We ran r²SCAN+rVV10 on Na3AlSe3 [P21/c] and found that its average atomic basin volume of sodium from Bader analysis is 10.1 Å³, its average atomic basin volume of aluminum from Bader analysis is 5.9 Å³ and its average atomic basin volume of selenium from Bader analysis is 45.6 Å³.
When monoclinic W₃As₄ [C2/m] is calculated with DFT-r2SCAN, the average atomic basin volume of tungsten from Bader analysis is 15.3 Å³ and the average atomic basin volume of arsenic from Bader analysis is 19.2 Å³.
When tetragonal La₁₈Co₂₈In₃ [I4/mmm] is calculated with DFT-r2SCAN, the average atomic basin volume of lanthanum from Bader analysis is 24.0 Å³, the average atomic basin volume of cobalt from Bader analysis is 16.3 Å³ and the average atomic basin volume of indium from Bader analysis is 39.0 Å³.
When triclinic Ag₅Br₂F₅ [P1̄] is calculated with DFT-r2SCAN, the average atomic basin volume of silver from Bader analysis is 17.9 Å³, the average atomic basin volume of bromine from Bader analysis is 27.3 Å³ and the average atomic basin volume of fluorine from Bader analysis is 13.5 Å³.
We ran r²SCAN+U+rVV10 on orthorhombic MnPa₆Cl₁₅ [Fmm2] and found that its average atomic basin volume of manganese from Bader analysis is 20.1 Å³, its average atomic basin volume of protactinium from Bader analysis is 21.7 Å³ and its average atomic basin volume of chlorine from Bader analysis is 32.5 Å³.
We ran DFT-r2SCAN on trigonal Zr₃Fe₈Al [P3m1] and found that its average atomic basin volume of zirconium from Bader analysis is 14.2 Å³, its average atomic basin volume of iron from Bader analysis is 14.6 Å³ and its average atomic basin volume of aluminum from Bader analysis is 13.0 Å³.
We ran DFT-r2SCAN on cubic Ti₂MnCu [Fm3̄m] and found that its average atomic basin volume of titanium from Bader analysis is 10.3 Å³, its average atomic basin volume of manganese from Bader analysis is 17.5 Å³ and its average atomic basin volume of copper from Bader analysis is 16.1 Å³.
We ran r²SCAN+rVV10 on Y4SnSb3 [Pm-3m] and found that its average atomic basin volume of yttrium from Bader analysis is 17.1 Å³, its average atomic basin volume of tin from Bader analysis is 41.8 Å³ and its average atomic basin volume of antimony from Bader analysis is 42.2 Å³.
We ran DFT-r2SCAN on monoclinic tantalum oxyphosphate (TaO(PO₄)) [Cc] and found that its average atomic basin volume of tantalum from Bader analysis is 9.0 Å³, its average atomic basin volume of phosphorus from Bader analysis is 2.7 Å³ and its average atomic basin volume of oxygen from Bader analysis is 15.5 Å³.
We ran r²SCAN+rVV10 on trigonal PbAm₃I₈ [P3m1] and found that its average atomic basin volume of lead from Bader analysis is 26.8 Å³, its average atomic basin volume of americium from Bader analysis is 25.1 Å³ and its average atomic basin volume of iodine from Bader analysis is 50.4 Å³.
When orthorhombic Y₂NiPt₂ [Immm] is calculated with DFT-r2SCAN, the average atomic basin volume of yttrium from Bader analysis is 15.3 Å³, the average atomic basin volume of nickel from Bader analysis is 17.1 Å³ and the average atomic basin volume of platinum from Bader analysis is 25.6 Å³.
When orthorhombic SrNi₅Sn₃ [Cmcm] is calculated with DFT-r2SCAN, the average atomic basin volume of strontium from Bader analysis is 19.5 Å³, the average atomic basin volume of nickel from Bader analysis is 15.0 Å³ and the average atomic basin volume of tin from Bader analysis is 22.1 Å³.
We ran DFT-r2SCAN on Ta4Co2N [Fd-3m] and found that its average atomic basin volume of tantalum from Bader analysis is 14.6 Å³, its average atomic basin volume of cobalt from Bader analysis is 14.0 Å³ and its average atomic basin volume of nitrogen from Bader analysis is 9.9 Å³.
We ran DFT-r2SCAN on AcRuIrGe2 [I-4m2] and found that its average atomic basin volume of actinium from Bader analysis is 23.7 Å³, its average atomic basin volume of ruthenium from Bader analysis is 18.8 Å³, its average atomic basin volume of iridium from Bader analysis is 21.8 Å³ and its average atomic basin volume of germanium from Bader analysis is 17.2 Å³.
We ran DFT-r2SCAN on VB [I41/amd] and found that its average atomic basin volume of vanadium from Bader analysis is 8.9 Å³ and its average atomic basin volume of boron from Bader analysis is 9.0 Å³.
We ran r²SCAN+U+rVV10 on trigonal RbScVCl₆ [P3̄1c] and found that its average atomic basin volume of rubidium from Bader analysis is 28.3 Å³, its average atomic basin volume of scandium from Bader analysis is 9.6 Å³, its average atomic basin volume of vanadium from Bader analysis is 11.3 Å³ and its average atomic basin volume of chlorine from Bader analysis is 31.6 Å³.